CsK5P2 [P3m1]; HSEsol; effective mass of electrons: 0.19 m0